| compound | space group | system | functional | calculated lowest direct band-gap energy E_dir [eV] |
|---|---|---|---|---|
| RaAg2SnS4 | I222 | (010) surface, 3.6 Å film | HSE12s | 3.053 |
| AlBAs2 | P-4m2 | (100) surface, 12.8 Å film | hybrid DFT (HSE06) | 1.071 |
| Rb2HOBr | P21/m | (010) surface, 4.4 Å film | hybrid DFT (HSE06) | 4.503 |
| CoTeBr | C2/m | 2D slab, 1 layer thick | hybrid DFT (HSE06) | 2.146 |
| CdBeO2(110) slab | I-42d | 4.9 Å thick film | DFT (r2SCAN) | 2.354 |
| ordered Mg0.2Zn0.8Se(100) slab | I-4 | 9.0 Å thick film | HSEsol | 2.164 |
| Al5ScN6(10-10) slab | P31m | 9.6 Å thick film | GW (G₀W₀@r2SCAN) | 5.024 |
| FeSbSe(100) slab | P2_1/c | 11.3 Å thick film | hybrid DFT (HSE06) | 1.040 |